First-principles data

Q: What does scalar-relativistic r²SCAN give for a pair of neutral Cs and Tl atoms in vacuum (lowest electronic state found, spin-unrestricted)?
A: The net number of unpaired electrons at 0.4 Å is 2, the net number of unpaired electrons at 0.45 Å is 2, the net number of unpaired electrons at 0.5 Å is 2, the net number of unpaired electrons at 0.7 Å is 2, the net number of unpaired electrons at 0.8 Å is 4 and the net number of unpaired electrons at 0.9 Å is 2.

Task: estimate the scalar-relativistic r²SCAN result for a pair of neutral Ti and As atoms in vacuum (lowest electronic state found, spin-unrestricted).
Answer: net number of unpaired electrons at 0.6 Å 1, net number of unpaired electrons at 0.7 Å 1, net number of unpaired electrons at 0.8 Å 1, net number of unpaired electrons at 0.9 Å 1, net number of unpaired electrons at 1 Å 3 and net number of unpaired electrons at 1.1 Å 3

Q: What does scalar-relativistic r²SCAN give for a pair of neutral Na and Zn atoms in vacuum (lowest electronic state found, spin-unrestricted)?
A: The net number of unpaired electrons at 1 Å is 1, the net number of unpaired electrons at 1.1 Å is 1, the net number of unpaired electrons at 1.2 Å is 1, the net number of unpaired electrons at 1.3 Å is 1, the net number of unpaired electrons at 1.4 Å is 1 and the net number of unpaired electrons at 1.5 Å is 1.

Task: estimate the scalar-relativistic MP2 result for a pair of neutral Co and Hg atoms in vacuum (lowest electronic state found, spin-unrestricted) (remark: less sure, as one determinant describes the pair poorly; unlike r2SCAN's).
Answer: net number of unpaired electrons at 1.1 Å 3

Task: estimate the scalar-relativistic PBE0 result for a pair of neutral Tc and La atoms in vacuum (lowest electronic state found, spin-unrestricted) (remark: unlike r2SCAN's).
Answer: net number of unpaired electrons at 0.7 Å 2

Task: estimate the scalar-relativistic r²SCAN result for an isolated pair of neutral Re and Au atoms (lowest electronic state found, spin-unrestricted).
Answer: net number of unpaired electrons at 1 Å 4, net number of unpaired electrons at 1.1 Å 4, net number of unpaired electrons at 1.2 Å 2, net number of unpaired electrons at 1.3 Å 2, net number of unpaired electrons at 1.4 Å 2 and net number of unpaired electrons at 1.5 Å 2

Task: estimate the scalar-relativistic ωB97M-V result for a pair of neutral N and Zr atoms in vacuum (lowest electronic state found, spin-unrestricted) (remark: unlike r2SCAN's).
Answer: net number of unpaired electrons at 0.8 Å 1

Q: What does scalar-relativistic r²SCAN give for a pair of neutral He and Pt atoms in vacuum (lowest electronic state found, spin-unrestricted)?
A: The net number of unpaired electrons at 0.35 Å is 0.00, the net number of unpaired electrons at 0.4 Å is 0.00, the net number of unpaired electrons at 0.45 Å is 0.00, the net number of unpaired electrons at 0.5 Å is 0.00, the net number of unpaired electrons at 0.6 Å is 0.00 and the net number of unpaired electrons at 0.7 Å is 0.00.

Task: estimate the scalar-relativistic LDA result for a pair of neutral Fe and Kr atoms in vacuum (lowest electronic state found, spin-unrestricted) (remark: unlike r2SCAN's).
Answer: net number of unpaired electrons at 0.4 Å 2 and net number of unpaired electrons at 1.8 Å 2

Q: What does scalar-relativistic r²SCAN give for a pair of neutral Cu and Os atoms in vacuum (lowest electronic state found, spin-unrestricted)?
A: The net number of unpaired electrons at 1.6 Å is 3, the net number of unpaired electrons at 1.8 Å is 3, the net number of unpaired electrons at 2 Å is 3 and the net number of unpaired electrons at 2.2 Å is 3.

Task: estimate the scalar-relativistic LDA result for an isolated pair of neutral N and Sc atoms (lowest electronic state found, spin-unrestricted) (remark: unlike r2SCAN's).
Answer: net number of unpaired electrons at 0.125 Å 2, net number of unpaired electrons at 0.15 Å 2, net number of unpaired electrons at 0.2 Å 2, net number of unpaired electrons at 0.25 Å 2, net number of unpaired electrons at 0.3 Å 2 and net number of unpaired electrons at 0.35 Å 2

Q: What does scalar-relativistic CCSD(T) give for an isolated pair of neutral Xe and Ba atoms (lowest electronic state found, spin-unrestricted) (remark: unlike r2SCAN's)?
A: The net number of unpaired electrons at 0.9 Å is 2.